| compound | space group | method | result |
|---|---|---|---|
| Pt2 Si2 Yb1 | I4/mmm, no. 139 | DFT (r2SCAN) | mean Bader basin volume (Yb) 15.1 Å³; mean Bader basin volume (Pt) 21.8 Å³; mean Bader basin volume (Si) 13.4 Å³ |
| Al5 Cu2 Hf1 | I4/mmm, no. 139 | DFT (r2SCAN) | mean Bader basin volume (Hf) 17.2 Å³; mean Bader basin volume (Cu) 18.6 Å³; mean Bader basin volume (Al) 12.9 Å³ |
| TlCePdSe3 | P21/m | r2SCAN+rVV10 | mean Bader basin volume (Tl) 30.1 Å³; mean Bader basin volume (Ce) 19.6 Å³; mean Bader basin volume (Pd) 18.9 Å³; mean Bader basin volume (Se) 31.4 Å³ |
| Pt1 Sb1 Te4 | P2/m, no. 10 | r2SCAN+rVV10 | mean Bader basin volume (Pt) 21.3 Å³; mean Bader basin volume (Sb) 24.4 Å³; mean Bader basin volume (Te) 31.1 Å³ |
| In2 Ir2 Mg1 Rh1 Y3 | Amm2, no. 38 | DFT (r2SCAN) | mean Bader basin volume (Y) 15.4 Å³; mean Bader basin volume (Mg) 7.0 Å³; mean Bader basin volume (Rh) 27.9 Å³; mean Bader basin volume (Ir) 32.2 Å³; mean Bader basin volume (In) 21.5 Å³ |
| C28H24N2O2S | C2 | r2SCAN+rVV10 | mean Bader basin volume (C) 10.6 Å³; mean Bader basin volume (H) 6.4 Å³; mean Bader basin volume (O) 18.5 Å³; mean Bader basin volume (N) 11.0 Å³; mean Bader basin volume (S) 25.5 Å³ |
| C8H16Cl3N4S2Sb | P-1 | r2SCAN+rVV10 | mean Bader basin volume (N) 13.5 Å³; mean Bader basin volume (H) 5.9 Å³; mean Bader basin volume (Sb) 22.9 Å³; mean Bader basin volume (C) 7.6 Å³; mean Bader basin volume (S) 27.7 Å³; mean Bader basin volume (Cl) 33.2 Å³ |
| Cu3 Pt1 Rh1 | C2/m, no. 12 | DFT (r2SCAN) | mean Bader basin volume (Rh) 14.6 Å³; mean Bader basin volume (Pt) 16.2 Å³; mean Bader basin volume (Cu) 11.2 Å³ |
| UTcNi2 | P4/mmm | DFT (r2SCAN) | mean Bader basin volume (U) 17.2 Å³; mean Bader basin volume (Tc) 15.2 Å³; mean Bader basin volume (Ni) 12.2 Å³ |
| Cl6 Co1 Cs1 Y1 | C2, no. 5 | r2SCAN+U+rVV10 | mean Bader basin volume (Cs) 38.9 Å³; mean Bader basin volume (Y) 13.9 Å³; mean Bader basin volume (Co) 10.7 Å³; mean Bader basin volume (Cl) 32.8 Å³ |
| Li5 S8 Zr3 | R-3m, no. 166 | DFT (r2SCAN) | mean Bader basin volume (Li) 3.6 Å³; mean Bader basin volume (Zr) 12.6 Å³; mean Bader basin volume (S) 28.6 Å³ |
| C10H16O2 | P21 | r2SCAN+rVV10 | mean Bader basin volume (C) 8.3 Å³; mean Bader basin volume (H) 6.3 Å³; mean Bader basin volume (O) 15.1 Å³ |
| La2MgCo5B2 | P4/mbm | DFT (r2SCAN) | mean Bader basin volume (La) 18.7 Å³; mean Bader basin volume (Mg) 6.5 Å³; mean Bader basin volume (Co) 15.8 Å³; mean Bader basin volume (B) 9.1 Å³ |
| Al4 S7 Sn1 | Pc, no. 7 | DFT (r2SCAN) | mean Bader basin volume (Al) 5.2 Å³; mean Bader basin volume (Sn) 30.1 Å³; mean Bader basin volume (S) 32.7 Å³ |
| K5PuF9 | Cmc21 | r2SCAN+U | mean Bader basin volume (K) 18.9 Å³; mean Bader basin volume (Pu) 14.8 Å³; mean Bader basin volume (F) 15.8 Å³ |
| Ga2 N2 Nb1 Ti3 | P3m1, no. 156 | DFT (r2SCAN) | mean Bader basin volume (Ti) 9.7 Å³; mean Bader basin volume (Nb) 14.0 Å³; mean Bader basin volume (Ga) 20.1 Å³; mean Bader basin volume (N) 11.0 Å³ |